Computed values

Task: estimate the r²SCAN result for As3 O8 Tl1 (P-3).
Answer: cell volume per atom 14.7 Å^3/atom